Calculated properties

| Formula | Space group | System | Theory | Result |
|---|---|---|---|---|
| rhombohedral BiAlO₃ | R3c | point defect Te_Al, 1 in 8 | r2SCAN meta-GGA | substitution energy 9.87 eV |
| ZrPdIn2 | P4/mmm | - | DFT (PBEsol) | density of states within about 0.4 eV of the Fermi level 0.456 states/eV per atom |
| rhombohedral Pt₆Ga₈Ge | R3̄ | (0001) slab, 10.5 Å film | r2SCAN meta-GGA | mean distance to the nearest neighbour 2.527 Å; distance between the film's outermost nuclei 8.811 Å; shortest distance between two atoms 2.506 Å |
| monoclinic Pt₂Cu₃Al₄ | P2/m | point defect Zn_Cu (next to 5 Al, 2 Cu and 3 Pt), 1 in 12 | DFT (PBEsol) | density of states within about 0.4 eV of the Fermi level 0.353 states/eV per atom |